DFT results

Q: What does r2SCAN+rVV10 give for the band of the umbrella of CH3 bonded to N (2 modes per cell) at the reacting site before the step NMe2* + H* → HNMe2 (earlier: HNMe2 dissociates at a bond to H) on uncovered (110) face of molybdenum (1.1 nm² per periodic cell) (remark: such values missed their lab check in r2SCAN+rVV10)?
A: The position of the band's lowest-lying mode in the harmonic approximation is 1417 cm^-1 and the position of the band's highest-lying mode in the harmonic approximation is 1448 cm^-1.

Task: estimate the HISS result for near-interfacial V_O defect with one H atom added, a-La2O3 on a-SiO2 (0.3 angstroms inside the SiO2 (amorphous) from interface 1) (remark: one site in one model; the passivant doesn't stay bonded at the defect; includes a wider rearrangement of the stack; an unsure charge correction; its depth differs with its charge; the same calculation in HSE06 missed its lab check).
Answer: +3/+1 trap level above the valence band edge of amorphous La2O3 2.00 eV

Task: estimate the HISS + one-dimensional multiphonon theory with HSE06 coupling result for a defect pair of a substitutional gallium dopant and an interstitial manganese atom in diamond cubic Si (Fd-3m) (total spin moment of 5 μB in the +1 charge state and 4 μB in the 0 charge state) (remark: from an extrapolated curve; other routes probably dominate; such values missed their lab check badly, and real capture can be far faster).
Answer: direct multiphonon electron capture cross-section at 300 K, charge state +1 2.5e-14 cm²

Task: estimate the r2SCAN result for the 36 Zn atoms in amorphous phase of In-Ga-Zn-O with 2:1:3 cation stoichiometry (quenched structure 4, no defects) (remark: not checked against measurements; a learned potential made the glass).
Answer: initial-state ΔBE(Zn 1s), avg. of the 28 atoms bonded to 4 O vs. avg. of all Zn 0.04 eV and initial-state ΔBE(Zn 1s), avg. of the 8 atoms bonded to 5 O vs. avg. of all Zn -0.13 eV

Task: estimate the LAK on r2SCAN geometries result for an O atom (bonded to 2 In and 2 Ga; 3.67 Å from the defect) at interstitial H (charge -1; as H on metal; nearest metals In at 1.8 Å, In at 2.1 Å, In at 2.3 Å, In at 2.8 Å and In at 3.5 Å) in amorphous In-Ga oxide (In:Ga = 3:1) (remark: such values missed their lab check; a learned potential made the glass; usually not the lowest form at this charge).
Answer: C_Q(¹⁷O) 2.81 MHz

Q: What does HSE06-D3(BJ)//r2SCAN+rVV10 give for the etch step (*N)2(*NH)Si(NH2) + HCl(g) → (*N)(*NH)SiCl(NH2) + *NH (HCl breaking the Si-N back bond (to *N)) on amorphous Si3N4 with 4.3 NH2 and 4.3 NH per nm² (at the Si that starts bonded to N at 1.71, N at 1.71, N at 1.81 and N at 1.85 Å, whose 1.85 Å bond breaks, 1.16 nm² cell) (remark: not checked against measurements; its edge-sharing tetrahedra may be unusually reactive; one patch of a glass that a learned potential made; one site of one small amorphous model; the surface is metastable, as it has a lower form)?
A: The reaction energy from separated reactants to product is -1.81 eV.

Task: estimate the harmonic transition-state theory on optB88-vdW//rev-vdW-DF2 result for the reaction Ir(acac)(CO)2* + H* → Ir(CO)2* + Hacac* on Ir(211) precovered with 5.5 H per nm² (1.82 nm² cell, Hacac: acetylacetone (enol), acac: acetylacetonate) (remark: the same calculation in rev-vdW-DF2 missed its lab check on clean surfaces' barriers; an adsorbed state may be short-lived; the barrier may be too low, as DFT didn't follow the whole path; DFT didn't follow the whole path; may be too fast, as any rise to the separated fragments isn't counted).
Answer: log10 of the site-normalized forward rate constant in s⁻¹ at unit coverages, 200 °C 2.2, log10 of the site-normalized forward rate constant in s⁻¹ at unit coverages, 300 °C 4.1 and log10 of the site-normalized forward rate constant in s⁻¹ at unit coverages, 400 °C 5.5

Task: estimate the HSE06 result for Al on Hf's site next to Nb on Hf's site in monoclinic HfO2 (P21/c) (charge +1, spin 1/2, about C1 symmetry, nucleus: O with 3 Hf at 2.03 to 2.16 Å, 2.76 Å from the atom with the most spin) (remark: a lower, rearranged state exists).
Answer: site-projected net spin of p character (PAW sphere) 0.037 electrons

Task: estimate the r2SCAN+rVV10 result for Ag on Mo's site in free-standing monolayer 2H-MoSe2 (remark: such values missed their lab check).
Answer: ε(+/0) − E_v 0.13 eV, E_c − ε(+/0) 1.44 eV, (+1/0) transition level referenced to vacuum -5.45 eV, ε(0/−) − E_v 1.11 eV, E_c − ε(0/−) 0.46 eV and (0/-1) transition level referenced to vacuum -4.47 eV

Task: estimate the HISS result for technetium incorporated on the silicon sublattice in quartz (SiO2) (P3221) (total spin moment of 2 μB in the +1 charge state and 1 μB in the 0 charge state) (remark: the spin is unsure; such barriers missed their lab check, and real ones can be far lower).
Answer: ΔE_b for hole capture, q = 0 (classical, from potential energy curves along the configuration coordinate) 1.79 eV and E_b (Marcus), hole capture, q = 0 1.37 eV

Q: What does LAK with a full core hole on r2SCAN geometries give for the mean spectrum of 8 random O atoms in amorphous gallium zinc oxide with an atomic Ga:Zn ratio of 1:2 (melt-quench model no. 3, without defects, 1 eV smearing, energy calibration from the experimental ZnO peak position) (remark: such values missed their lab check; a learned potential made the glass)?
A: The O K-edge onset energy (σ = 0.25 Mb) is 532.39 eV, the spectral centroid E_c of the oxygen K-edge absorption in the range 528 to 548 eV is 538.64 eV and the O K-edge absorption peak energy (single peak) is 535.2 eV.

Task: estimate the r2SCAN on r2SCAN+rVV10 geometries result for one triplet O2 molecule in Al2O3 in the amorphous state (at one cell's bottleneck, in a ring of 5 Al and 5 O atoms, centred 1.92 Å from the nearest atom of the undisturbed glass, closest contact O to Al 2.14 Å) (remark: not checked against measurements; a learned potential made the glass; the search can miss sites where the gas takes an electron or reacts; for the intact gas, which may also react with the glass; the gas is partly an ion, which semilocal DFT favours; some of the gas's spin passes to the glass; a lower path may be missing).
Answer: activation energy for permeation, from the gas phase to the top of the easiest path through the glass 4.12 eV and migration barrier from the lowest-energy site to the highest saddle point on the most favorable path through the glass 3.37 eV